Calculated properties

We ran r2SCAN+U on LiOsWO6 (P-42_1m) and found that its theoretical smallest direct band-gap energy Eg,dir is 0.52 eV.
We ran DFT (PBE) on NiMn2WO6 (R3) and found that its formation energy from the elements is -1.53 eV atom⁻¹.
When CaLa2TiO6 (P2_1/c) is calculated with r2SCANh, the formation energy from the elements is -3.61 eV atom⁻¹.
We ran HSE06 hybrid DFT on KZnP (P63/mmc) and found that its theoretical energy gap is 1.69 eV.